formula	symmetry	case	functional	mean nearest-neighbor separation [Å]	mean distance between the antimony site and the 6 closest atoms [Å]
MnCrSb2	Pnnm, No. 58	in the CrMnAs2 lattice	GGA-PBEsol	2.466	2.471